Calculations on Li3Mo(PO4)2 (No. 12) with r2SCAN+U yield a splitting between the top valence band and the next same-spin band of 0.03 eV.

Calculations on Y2Cr2O7 (C2/m) with r2SCAN+U yield a splitting between the top valence band and the next same-spin band of 0.01 eV.

With r2SCAN meta-GGA, we obtain for CaRuO4 (No. 141) a splitting between the top valence band and the next same-spin band of 0.08 eV.

Calculations on Cs3Mo2I9 (No. 194) with r2SCAN+U+rVV10 yield a splitting between the top valence band and the next same-spin band of 0.00 eV.